DFT results

Formula, Space group, System, Functional, Remark, Result
Mg1 Pt1 Sc1, "P31m, trigonal", "indium incorporated on the magnesium sublattice (In_Mg), 1 in 9", r2SCAN, -, lattice constant a 7.116 Å; lattice constant c 3.892 Å; mean distance from the doped site to its 4 nearest neighbours 2.749 Å; change in volume per atom 0.456 %
Ba2 Hf1 O8 Pb4, "I4/mmm, tetragonal", -, SevenNet-0 (machine-learned potential), -, volume 19.6 Å³/atom
In1 Ni3, "P6_3/mmc, hexagonal", "(10-10) facet, 4.6 Å film", HSE06, -, net moment 0.57 μB/atom
ramsdellite TiO2, Pnma, "Ca substituting for Ti, 25% Ca", PBEsol, -, net spin moment of the cell 2 μB; largest spin moment on one atom 0.971 μB
Ti6InSb2, P-62m, "(10-10) surface, 18.8 Å film", r2SCAN, -, computed band gap 0.00 eV
B19 WIr, "Pmma, orthorhombic", "(001) facet, 14.4 Å film", PBEsol, -, work function 5.23 eV
MgCd2Hg2Te5, F222, "Sb substituting for Te (next to 4 Hg), 1 in 15", r2SCAN-L, doubtful: it includes the strain energy of another functional's geometry, substitution energy 1.08 eV
Al1 Cd1 In1 Se4, "I-4, tetragonal", -, HSE06, -, computed widest gap near the Fermi level 2.365 eV; computed gap between filled and empty levels 2.365 eV
Pd1 Ta2 Te6, "C2/m, monoclinic", -, r2SCAN+rVV10, -, lattice constant a 13.69 Å; lattice constant b 3.603 Å; lattice constant c 11.28 Å; density 8.262 g/cm³; mean distance to the nearest neighbour 2.716 Å; β of the conventional cell 116.9 °
Pd1 Pt1, "P-6m2, hexagonal", -, r2SCAN+SOC, -, density of states within about 0.2 eV of the Fermi level 1.719 states/eV per atom; mean Fermi velocity 2.926 10⁵ m/s
Y4AlS3, Cmmm, "neutral Y vacancy (next to 2 Al and 4 S), 32-atom cell, from the pure elements", LDA, doubtful: it includes the strain energy of another functional's geometry, defect formation energy 2.96 eV
ordered In0.5Ga0.5S, "I4/mcm, tetragonal", "cadmium incorporated on the gallium sublattice (Cd_Ga), 1 in 8", AM05, doubtful: it includes the strain energy of another functional's geometry, substitution energy 0.99 eV
Al1 Ni1 Ru1, "Cmcm, orthorhombic", "(001) facet, 7.5 Å film", MACE-MPA-0 (machine-learned potential), -, surface energy 2.05 J/m2
CdCl2-type CdBr2, R-3m, "sheet, 1 layer", r2SCAN+D3(BJ), -, electron affinity 3.63 eV
As2 K3 Na2 Rb1, "P3m1, trigonal", "neutral vacant rubidium site (Va_Rb), 32-atom cell, from the pure elements", r2SCAN+D4, -, defect formation energy 1.15 eV
B1 Pt2, "P6_3/mmc, hexagonal", "hafnium incorporated on the platinum sublattice (Hf_Pt), 6.25% Hf", BEEF-vdW, -, density of states within about 0.4 eV of the Fermi level 0.388 states/eV per atom
Al2 As6 In5 P1, "Imm2, orthorhombic", "hafnium incorporated on the indium sublattice (Hf_In) (site 2 of 5), 1 in 10", B3LYP, -, computed gap between filled and empty levels 0.000 eV
Cd2 Cu2 Mg1 Pt1 Y3, "Amm2, orthorhombic", -, PET-OMat-S (machine-learned potential), -, bulk modulus 72 GPa
MoCuAl2, P4/mmm, "neutral Mo vacancy, 32-atom cell", PBEsol+DMFT, -, largest lasting moment of a d shell in the paramagnet 0.431 μB; largest instantaneous moment of a d shell 1.745 μB
Al4 Ni1 Pt1 Ru2, "P4/mmm, tetragonal", "copper incorporated on the nickel sublattice (Cu_Ni), 1 in 4", r2SCAN, -, density of states within about 0.4 eV of the Fermi level 0.259 states/eV per atom
Cu2CdSiS4, I-42m, "(100) surface, 10.8 Å film", PBEsol, -, ionization energy 5.86 eV
Bi2 Ca1 In2 Sn1, "Pmc2_1, orthorhombic", "(010) facet, 10.7 Å film", N12, -, work function 2.32 eV
Hf1 Pt1 Se8 Sn2, "P3m1, trigonal", "gallium incorporated on the tin sublattice (Ga_Sn) (site 1 of 2), 1 in 6", LDA, doubtful: it includes the strain energy of another functional's geometry, substitution energy 0.24 eV
Ti2Ta4Nb, P-1, "(010) surface, 12.2 Å film", r2SCAN, -, mean distance to the nearest neighbour 2.725 Å; distance between the film's outermost nuclei 10.90 Å; shortest distance between two atoms 2.622 Å
Y3Ni2Si2, Immm, "(010) surface, 6.1 Å film", optPBE-vdW, doubtful: it includes the strain energy of another functional's geometry, surface energy 1.60 J/m2
δ′-Ti2N, "I4_1/amd, tetragonal", "yttrium incorporated on the titanium sublattice (Y_Ti), 1 in 20", r2SCAN, -, lattice constant a 4.166 Å; lattice constant c 8.944 Å; mean distance from the doped site to its 3 nearest neighbours 2.272 Å; change in volume per atom 2.848 %
As3 Cd2 Cs1 Mg2, "P4mm, tetragonal", "neutral vacant arsenic site (Va_As) (next to 4 Mg), 32-atom cell", PBEsol, -, computed widest gap near the Fermi level 0.802 eV; computed gap between filled and empty levels 0.000 eV
Au1 Cl1 Fr1 I2, "I4/mmm, tetragonal", "(100) facet, 12.2 Å film", r2SCAN, -, surface energy 0.14 J/m2
Co2 Sb2 Sr1, "I4/mmm, tetragonal", -, PET-OMat-S (machine-learned potential), -, volume 21.4 Å³/atom
Ge1 Sc4 Se2 Te1, "P2/m, monoclinic", "neutral vacant scandium site (Va_Sc) (next to 2 Ge, 3 Se and 1 Te), 32-atom cell, from the pure elements", PBEsol, -, defect formation energy 2.47 eV
Au6 In1 Mg1, "P-6m2, hexagonal", "neutral oxygen interstitial (O_i), 24-atom cell", PBEsol, -, density of states within about 0.4 eV of the Fermi level 0.286 states/eV per atom
LiCa2Y3S6, C2/m, -, r2SCAN+SOC, -, volume 21.5 Å³/atom